compound	space group	theory	result
CaSnTeO$_6$	P$\bar{3}$1c, trigonal	DFT-r2SCAN	r2SCAN band gap without spin-orbit coupling 3.48 eV
Sc$_3$Ru$_2$Ge	P4/mmm, tetragonal	DFT-r2SCAN	germanium 4p occupation number per atom 3.1; occupied Ge 4p band centre relative to E$_F$ -2.93 eV
Ba2Pd3InSn4	P-4m2	DFT-r2SCAN	volume-normalized absorption cross section of a small nanosphere in water (400–700 nm) 24 μm²/μm³; volume-normalized absorption cross section of a small nanosphere in water (700–1350 nm) 7.3 μm²/μm³
UCo4Sn	F-43m	DFT-r2SCAN	U 6d contribution to N(E$_F$) in states per eV per U atom 0.16; U 5f contribution to N(E$_F$) in states per eV per U atom 2.65; Co 3d contribution to N(E$_F$) in states per eV per Co atom 1.05; Sn 5s contribution to N(E$_F$) in states per eV per Sn atom 0.034; Sn 5p contribution to N(E$_F$) in states per eV per Sn atom 0.22
K2Tl2CrCl6	C2/m	r2SCAN+U+rVV10	Cr atomic magnetic moment μ(Cr) 3.48 Bohr magnetons
SrCa$_2$Al$_9$	R$\bar{3}$m, rhombohedral	DFT-r2SCAN	interband ε$_2$ at 3 eV 15; interband ε$_2$ at 5 eV 3.5
Sc2Pt9Ge	P4/mmm	DFT-r2SCAN	interband ε$_2$ at 0.5 eV 32; interband ε$_2$ at 0.75 eV 33; interband ε$_2$ at 1 eV 31; interband ε$_2$ at 1.25 eV 30; interband ε$_2$ at 1.5 eV 27; interband ε$_2$ at 2 eV 29
Au1 Mg2 N1	R-3m, rhombohedral	DFT-r2SCAN	density of states at the Fermi level with spin-orbit coupling 0.17 per eV per atom
Zn$_2$InGa$_6$	P4/mmm, tetragonal	DFT-r2SCAN	DOS(E$_F$) 0.37 per eV per atom
Sr$_2$Ir$_{12}$Si$_7$	P$\bar{3}$, trigonal	DFT-r2SCAN	calculated E$_g$ 0.00 eV
Sr$_2$Fe$_2$F$_{10}$·H$_2$O	Cmce, orthorhombic	DFT-HSE06	maximum absolute site-projected moment within Fe spheres 4.11 Bohr magnetons; maximum absolute site-projected moment within F spheres 0.10 Bohr magnetons
La$_3$CSb	P6$_3$/mmc, hexagonal	r2SCAN+rVV10	ρλ along the worst axis 29.4 ×10⁻¹⁶ Ω m²; spin polarization of the current -3 %
C$_{15}$H$_{20}$ClNO$_3$	P$\bar{1}$, triclinic	DFT-HSE06	calculated direct band gap 4.70 eV; calculated E$_g$ (with SOC) 4.68 eV
CaAcOs$_2$N$_4$	I4/mmm, tetragonal	DFT-r2SCAN	formation energy from the elements -0.68 eV atom⁻¹
Sr$_3$Sc$_2$O$_5$Te	P4/mmm, tetragonal	DFT-r2SCAN	single-crystal elastic constant C11 176 GPa; single-crystal elastic constant C12 95.7 GPa; single-crystal elastic constant C13 46.3 GPa; single-crystal elastic constant C33 113 GPa; single-crystal elastic constant C44 42.3 GPa; single-crystal elastic constant C66 80.8 GPa
K$_2$SeI$_2$Br$_4$	I4/m, tetragonal	DFT-HSE06	calculated direct band gap 2.44 eV; calculated E$_g$ (with SOC) 2.07 eV; calculated minimum direct band gap with spin-orbit coupling 2.25 eV
VWN	P4/nmm, tetragonal	DFT-r2SCAN	wavelength of the dip in reflectivity 690 nm; reflectivity at the bottom of the spectral dip 49 %
Ba$_2$LaTaO$_6$	Fm$\bar{3}$m, cubic	DFT-r2SCAN	O NQR frequency ν$_{NQR}$ (highest line) 0.384 MHz
LaNi$_4$Al	P$\bar{6}$m2, hexagonal	DFT-r2SCAN	shortest Ni–Ni bond length 2.41 Å; shortest Ni–Al bond length 2.44 Å; shortest La–Ni bond length 2.98 Å
La2NiAg	P21/m	DFT-r2SCAN	incompressibility 52 GPa
RaSrCaMoO6	F-43m	DFT-r2SCAN	electron DOS effective mass 2.3 mₑ; CB effective density of states at 300 K 8.9e+19 per cm³; gap to the next-higher conduction band 0.81 eV; m$_h$ 2.5 mₑ; m$_h$* (DOS) 8.3 mₑ; valence-band effective DOS at 300 K 6e+20 per cm³
ZrIn3	Pm-3m	DFT-r2SCAN	colour parameter L* 81; CIELAB a* -5; CIELAB b* 4; C*$_{ab}$ 6
NaPbVF$_6$	P$\bar{3}$1c, trigonal	DFT-HSE06	calculated E$_g$ 3.54 eV
TiNbNi	Fmmm	DFT-r2SCAN	hyperbolic bandwidth 0.00 eV; average imaginary part of the interband relative permittivity (800–2500 nm) 64